First-principles data

Task: estimate the rev-vdW-DF2//r2SCAN+rVV10 result for the ligand transfer F* + HBr → Br* + HF, which hands Br to a top Si atom (originally bonded to 3 O and 1 F) on amorphous SiO₂ with 4.1 F/nm² (surface area of 1.45 nm² per cell) (remark: not checked against measurements; one patch of a glass that a learned potential made; the surface is metastable, as it has a lower form).
Answer: adsorption energy before reaction (negative if bound) -0.27 eV, ΔE_rxn (separated reactants → separated products) 0.60 eV, energy change from the separated reactants to the products as adsorbed, desorption not included 0.46 eV and desorption energy of the volatile product 0.14 eV